First-principles data

We ran PBEsol on neutral interstitial hydrogen (H_i) in cubic AlN (space group F-43m) (supercell size: 32 atoms) and found that its largest displacement of a host atom is 0.145 angstrom.
When a neutral chlorine self-interstitial (Cl_i) in ordered CsCl0.5Br0.5 (space group P4/mmm) ((001)-oriented, in-plane biaxial strain of +1.2%, supercell size 32 atoms) is calculated with PBEsol, the largest displacement of a host atom is 0.708 angstrom.
We ran rev-vdW-DF2 on a neutral O interstitial in WO2 (space group P63/mmc) (24-atom cell) and found that its largest displacement of a host atom is 0.860 angstrom.
We ran PBE+D3(BJ) on a neutral iodine self-interstitial (I_i) in Sb2BiBrI2 (space group P21) (supercell size: 36 atoms) and found that its largest displacement of a host atom is 2.447 angstrom.